- zinc-blende CdS (F-43m), Te on S's site: DFT (r2SCAN) Q_Bader(Te), q = 0 -0.61 e